DFT results

Compound	Space group	Case	Functional	Remark	Result
TaAs	I41md	free-standing 1.17 nm thick (001) film, 8 atomic layers, unlike faces with the top one Ta-terminated, with 8.4 F atoms/nm² adsorbed in an ordered layer on the top face	r²SCAN	this method missed its lab check on elements' work functions	work function (mean of the top and bottom faces) 5.74 eV
titanium disilicide	Cmcm	V_Ti–S complex	PBEsol on rescaled r2SCAN geometries	not checked against measurements	log10 of the vacancies per host atom needed to trap half of the S (100 °C) -42.7; log10 of the vacancies per host atom needed to trap half of the S (400 °C) -23.8; log10 of the vacancies per host atom needed to trap half of the S (800 °C) -15.1